{"compound": "Cs3Rb3Zn2O5", "space_group": "Cm", "method": "r2SCAN shifted to the HSE06 gap", "refractive index at 589 nm (at 40° from c)": 1.80, "refractive index at 589 nm (along b)": 1.87, "refractive index at 589 nm (at 45° from a)": 1.89}